V$_2$La$_5$KO$_{13}$ in C2/m | r2SCAN | hole mass (along b) 1.3 m_e | hole mass (at 6° from a) 24 m_e